compound & symmetry & case & functional & remark & energy of formation [eV] \\
\hline
alamosite (lead metasilicate) & - & neutral lead vacancy (site 1 of 3), 60-atom supercell, elemental reference states & HSE06 & doubtful: it includes the strain energy of another functional's geometry & 4.88 \\
Sc2Ga2Al & P4/mbm & neutral Ga vacancy, 30-atom cell, from the pure elements & r2SCAN+SOC & doubtful: it includes the strain energy of another functional's geometry & 1.81 \\
PtPdNi4 & F-43m & neutral Pd vacancy, 24-atom cell, from the pure elements & HSE06 & doubtful: it includes the strain energy of another functional's geometry & -0.58 \\
Mg-Ni-In compound Mg$_2$Ni$_3$In$_3$ & P6$_3$/mcm, hexagonal & neutral interstitial magnesium, 32-atom supercell, elemental reference states & PBEsol & - & 0.03 \\
AuAsTe$_4$ & C2/m, monoclinic & neutral interstitial tellurium, 36-atom supercell, elemental reference states & r2SCAN & - & 2.12 \\
LiZrNiIn & F-43m & neutral Zr vacancy, 32-atom cell, from the pure elements & MACE-MPA-0+D3(BJ) (machine-learned potential) & - & 1.93 \\
Nb-Ru-Ni-Al compound NbRu$_5$NiAl$_5$ & I-4m2, tetragonal & neutral aluminum vacancy (site 1 of 3), 24-atom supercell, elemental reference states & r2SCAN & - & 5.03 \\
Ta-Nb-Co compound Ta$_3$NbCo$_{12}$ & P-6m2, hexagonal & neutral tantalum vacancy (site 2 of 2), 48-atom supercell, elemental reference states & MACE-MPA-0 (machine-learned potential) & - & 4.18 \\
Y2SiMoO8 & C2 & neutral Y vacancy (site 1 of 2), 24-atom cell, from the pure elements & r2SCAN & - & 14.36 \\
Hg$_3$MgS$_3$Se & R3m, rhombohedral & neutral antisite magnesium on the mercury sublattice (next to 3 S and 1 Se), 32-atom supercell, elemental reference states & r2SCAN+SOC & doubtful: it includes the strain energy of another functional's geometry & -2.62 \\
InGa6As5Sb2 & Imm2 & neutral Ga vacancy (site 5 of 6), 28-atom cell, from the pure elements & r2SCAN & - & 2.05 \\
AlGa$_3$As$_2$Sb$_2$ & Cmm2, orthorhombic & neutral antisite gallium on the aluminum sublattice, 32-atom supercell, elemental reference states & HSE06 & doubtful: it includes the strain energy of another functional's geometry & 0.18 \\
V4Cr3Ru & Pmmm & neutral V vacancy (next to 6 Cr, 2 Ru and 6 V), 32-atom cell, from the pure elements & HSE06 & doubtful: it includes the strain energy of another functional's geometry & 4.58 \\
Ga3P2As & Cc & neutral Cu interstitial, 36-atom cell, from the pure elements & mBEEF & doubtful: it includes the strain energy of another functional's geometry & 2.43 \\
Ge$_3$C$_2$ & I-4m2, tetragonal & neutral germanium vacancy (site 4 of 4), 50-site supercell, μ_Ge at the Ge-rich limit & r2SCAN+SOC & doubtful: it includes the strain energy of another functional's geometry & -4.56 \\
indium gallium aluminum nitride InGa$_3$Al$_3$N$_7$ & R3m, rhombohedral & neutral gallium vacancy (site 2 of 3), 42-atom supercell, elemental reference states & PET-OMat-S (machine-learned potential) & - & 7.07 \\